Calculated properties

PBEsol ΔSCF on r2SCAN+rVV10 geometries predicts that a Cl atom (in Cl3HMoO2; bonded to Mo; accepting 2 H bonds from O; one of 2 alike) of the adsorbed product of the step O-MoCl4* + H2O2 → O-MoCl3(OOH)* + HCl (earlier: MoCl5 binds at O-H and loses Cl as HCl) on α-cristobalite SiO2(101) with 4.9 Q³ silanols/nm² (adsorbed at an areal density of 0.61/nm²) (remark: its lab check passed, but had no case like this; the product may have lower forms) has a Cl 2p3/2 BE (vs. E_vac of the adsorbate-free surface, one-point calibration to experiment) of 204.61 eV. r2SCAN+rVV10 on rescaled rev-vdW-DF2 geometries gives the Ag_Ni defect 4.3 Å beneath the Al-terminated (100) surface of NiAl (remark: the same calculation in rev-vdW-DF2 missed its lab check on pure metals; the clean slab may be magnetic; run without spin, though it may be magnetic) an E_sub (Ag from Ag(s), Ni to FM Ni(s)) of 1.86 eV.